[MoO2(C3H2O4)(C3H3O4)(OH)]²⁻ anion in water, distorted octahedral, singlet, ligand bound by 3 carboxyl O, protonated at carboxyl O; ligand, in any protonation state: malonate by ωB97M-V/SMD//B3LYP-D4 with no outer waters => smallest Mo–O_carboxyl WBI 0.21, max WBI(Mo–O_carboxyl) 0.46, smallest Mo–O Wiberg index among the oxo groups 1.66, largest Wiberg index of the Mo–oxido bonds 1.73, WBO(Mo–OH) 0.82